According to r2SCAN+rVV10, NaSr4GaAs2Te3 (space group P21/c, No. 14) has a shear modulus of 25 GPa and a Young's modulus of 62 GPa.
According to DFT (r2SCAN), CuScTi2N4 (space group P-3m1) has a formation energy of -1.49 eV per atom.
According to r2SCAN+rVV10, β-white P has a formation energy of 0.17 eV per atom. When P (red) is measured, the formation enthalpy is -18.4 kJ/mol (298 K, relative to white phosphorus).
According to hybrid DFT (HSE06), Lu2SnS4 (space group Pnma, No. 62) has a computed band gap of 2.19 eV.
According to HSE06 with spin-orbit coupling where it matters, over all directions, InAlO3 (space group P63/mmc, No. 194) (carriers: electrons) has a mean electron effective mass of 0.30 electron masses.
At the DFT (r2SCAN) level, an AgCuZnSiS4(120) slab (space group P21/c, No. 14) shows a surface energy of 0.29 J/m².
At the hybrid DFT (HSE06) level, Rb3GdHf2O4N2 (space group C2/m, No. 12) shows a computed least direct gap of 3.22 eV and a computed band gap with spin-orbit coupling of 3.13 eV.
At the r2SCAN+U level, Ca3VO4 (space group I4/mmm, No. 139) shows a shear modulus of 87 GPa and a Young's modulus of 212 GPa.
According to DFT (r2SCAN), the (110) surface of MgFe2O4 (space group Imma) (remark: may be polar) has a surface energy of 1.45 J/m².
At the DFT (r2SCAN) level, a CrSn3Ge3Te7(01-12) slab (space group R3, No. 146) (slab: large) shows an adsorption energy of H by r2SCAN of 0.13 eV.
According to DFT-PBEsol, HfZr2TiC2N2 (space group Cmmm, No. 65) has a volume of 11.5 Å³ per atom.
At the DFT (r2SCAN) level, NpAl3 (space group Pm-3m) shows a formation energy of -0.35 eV per atom.
At the r2SCAN+U level, Ti9W2O24 (space group C222, No. 21) shows a shear modulus of 52 GPa and a Young's modulus of 141 GPa.
At the HSE06+D3 level, HgCdTeSe (space group R3m, No. 160) shows a computed least direct gap of 0.48 eV, a computed band gap with spin-orbit coupling of 0.18 eV, a density of 7.05 g/cm³ and an energy above competing phases of 39 meV/atom.
At the DFT (r2SCAN) level, a Ca2Zr3O8(100) slab (space group C2/m, No. 12) (slab: large) shows an adsorption energy of F by the try's functional of 1.25 eV.
According to DFT (r2SCAN), Na2B5C2N3 (space group C2/c, No. 15) has a formation energy of -0.80 eV per atom.